r²SCAN-D4//ωB97X-D3(BJ) gives the gas-phase dissociative electron attachment e⁻ + IrMe(CO)3 → Ir(CO)3 + CH3⁻ (remark: not checked against measurements) a thermochemical threshold E_th(0 K) of 2.69 eV.
ωB97M-V//ωB97X-D3(BJ) predicts that e + BF(NH2)2 → F + B(NH2)2+ + 2e (dissociative ionization, gas phase) (remark: not checked against measurements) has a thermochemical threshold E_th(0 K) of 12.92 eV.
PBE0-D3(BJ)//ωB97X-D3(BJ) predicts that the gas-phase dissociative electron attachment e⁻ + SnMeBr → SnMe + Br⁻ (remark: not checked against measurements) has a thermochemical threshold E_th(0 K) of 0.20 eV.
r²SCAN-D4//ωB97X-D3(BJ) predicts that the gas-phase dissociative ionization e⁻ + Fe(C2H4)(CO)4 → Fe(CO)4⁺ + C2H4 + 2 e⁻ (remark: not checked against measurements; the double hybrid and the other functionals disagree; a ground state's spin is unsure) has a thermochemical threshold E_th(0 K) of 9.12 eV.
ωB97M-V//ωB97X-D3(BJ) gives the H⁻ + Ir(CO)2⁺ ion-pair channel of gas-phase IrH(CO)2 under electron impact (remark: not checked against measurements; a ground state's spin is unsure) a thermochemical threshold E_th(0 K) of 10.38 eV.
r²SCAN-D4//ωB97X-D3(BJ) gives the gas-phase dissociative electron attachment e⁻ + TaCl4(StBu) → TaCl3(StBu)⁻ + Cl (remark: not checked against measurements) a thermochemical threshold E_th(0 K) of 2.17 eV.
B2GP-PLYP-D3(BJ)//ωB97X-D3(BJ) predicts that dissociative electron capture by gaseous TaCl4(OCH2CF3) to form the TaCl4⁻ anion and neutral OCH2CF3 (remark: not checked against measurements; a ground state's spin is unsure) has a thermochemical threshold E_th(0 K) of 2.48 eV.
r²SCAN-D4//ωB97X-D3(BJ) predicts that the gas-phase dissociative ionization e⁻ + Ir(iPr-amd)(CO) → Ir(CO) + iPr-amd⁺ (rearranged) + 2 e⁻ (iPr-amd: N,N'-diisopropylacetamidinato) (remark: not checked against measurements) has a thermochemical threshold E_th(0 K) of 9.33 eV.
PBE0-D3(BJ)//ωB97X-D3(BJ) gives the gas-phase ion-pair formation e⁻ + Te(SiMe3)2 → Te(SiMe3)⁻ + SiMe3⁺ + e⁻ (remark: not checked against measurements) a thermochemical threshold E_th(0 K) of 7.05 eV.
CCSD(T)//ωB97X-D3(BJ) predicts that e + SnFI3 → I + SnFI2+ + 2e (dissociative ionization, gas phase) (remark: not checked against measurements) has a thermochemical threshold E_th(0 K) of 10.45 eV.
ωB97M-V//ωB97X-D3(BJ) predicts that the gas-phase dissociative electron attachment e⁻ + SiMe3(CH2Ph) → SiMe3 + CH2Ph⁻ (remark: not checked against measurements) has a thermochemical threshold E_th(0 K) of 2.67 eV.
B2GP-PLYP-D3(BJ)//ωB97X-D3(BJ) predicts that the F⁻ + GeO⁺ ion-pair channel of gas-phase GeOF under electron impact (remark: not checked against measurements) has a thermochemical threshold E_th(0 K) of 9.93 eV.